Formula, Space group, System, Theory, Remark, Result, experiment
tetragonal Pd4Au5, I4/mmm, "(100) face, film thickness 4.3 Å", r²SCAN, doubtful, density of states within about 0.2 eV of the Fermi level 0.747 states/eV per atom, -
Ta2Nb, I4/mmm, -, PBEsol, -, lowest optical phonon at the zone centre (negative if imaginary) 138.1 cm⁻¹, -
rhombohedral BaCN2, -, "Al-for-C substitution (Al_C), site fraction 1/12", PET-OMat-S+D3(BJ) (machine-learned potential), -, substitution energy 2.98 eV, -
orthorhombic Mg7CuPb4, Imm2, dopants on nearby sites, HSE06, doubtful: it includes the strain energy of another functional's geometry, interaction energy of the pair (negative for attraction) 0.037 eV, -
orthorhombic Co2NiAgAl4, Cmmm, "neutral Ag antisite on the Al site (Ag_Al), 32-atom supercell, referenced to the pure elements", r²SCAN, -, formation energy 1.57 eV, -
trigonal NbMo3Se6Te2, P3m1, "neutral vacancy on the Se sublattice (V_Se) (site 3 of 6), 36-atom supercell, referenced to the pure elements", r²SCAN, doubtful: it includes the strain energy of another functional's geometry, formation energy 3.07 eV, -
monoclinic ordered In0.5Ga0.25Al0.25Te, C2, "(100) face, film thickness 17.6 Å", r2SCAN+rVV10+SOC, doubtful: it includes the strain energy of another functional's geometry, surface energy 0.36 J/m², -
orthorhombic W2PtPd3, Pmm2, "(110) face, film thickness 9.0 Å", PBEsol, -, work function 5.21 eV, -
Mg2LaNbN4, Pmn21, -, HSE06, -, calculated widest gap near the Fermi level 3.537 eV; calculated gap between filled and empty levels 3.537 eV, -
monoclinic Cs2Co3S4, C2/m, "Rb-for-Cs substitution (Rb_Cs), site fraction 1/8", r²SCAN, -, net spin moment of the cell 35.99 μB; largest spin moment on one atom 2.465 μB, -
cubic Ba2ScAsO6, Fm-3m, "Sn-for-As substitution (Sn_As), site fraction 1/4", r²SCAN, doubtful, net spin moment of the cell 0.327 μB; largest spin moment on one atom 0.030 μB, -
YCuOSe, P4/nmm, -, DD-RSH-CAM, -, calculated widest gap near the Fermi level 3.044 eV; calculated gap between filled and empty levels 3.044 eV, "optical gap 2.58 eV (polycrystal, bulk)"
monoclinic HfPtSe2Te2, Cm, "2D sheet, 1-layer-thick film", r2SCAN+D3(BJ)-ATM, doubtful, ionization energy 5.06 eV, -
rhombohedral Cd3Zn4Se7, R3, "Hg-for-Cd substitution (Hg_Cd), site fraction 1/6", SCAN+rVV10, doubtful: it includes the strain energy of another functional's geometry, substitution energy 0.99 eV, -
MgSc4Ag5, P4/mmm, "(101) surface, 9.8 Å film", r2SCAN+D3(BJ)-ATM, -, work function 3.59 eV, -
triclinic ZrTaO4, P-1, "Ti-for-Zr substitution (Ti_Zr), site fraction 1/6", HSE03, doubtful, net spin moment of the cell 0.758 μB, -
rhombohedral LiLa2FeO6, R-3, "neutral vacancy on the Fe sublattice (V_Fe), periodic cell with 40 atoms", r²SCAN, not the ground state, net spin moment of the cell 14 μB; largest spin moment on one atom 2.449 μB, -
cubic LaPdSi, P213, "Sr-for-La substitution (Sr_La), site fraction 1/8", r2SCAN+SOC, doubtful: it includes the strain energy of another functional's geometry, substitution energy 0.60 eV, -
triclinic Ba4PI5, P-1, "Te-for-I substitution (Te_I) (site 3 of 3), site fraction 1/15", optB86b-vdW, doubtful: it includes the strain energy of another functional's geometry, substitution energy 2.22 eV, -
monoclinic AgCuAu2Sn2, C2/m, "In-for-Ag substitution (In_Ag), site fraction 1/6", SevenNet-l3i5 (machine-learned potential), -, substitution energy 0.10 eV, -
monoclinic Sc4Ir2Zn, C2/m, -, r²SCAN, -, density of states within about 0.4 eV of the Fermi level 0.640 states/eV per atom, -
tetragonal TaCuGe2, P4/nmm, "neutral Ge antisite on the Cu site (Ge_Cu), 32-atom supercell, referenced to the pure elements", SG4, doubtful: it includes the strain energy of another functional's geometry, formation energy 2.01 eV, -
orthorhombic ZrAuAl2, Cmcm, -, HSE06, -, density of states within about 0.2 eV of the Fermi level 0.475 states/eV per atom, -
tetragonal Ba2AlNbO6, P4/mmm, "neutral H in an interstitial position (H_i), periodic cell with 30 atoms", r²SCAN, -, largest shift of a host atom 0.506 Å, -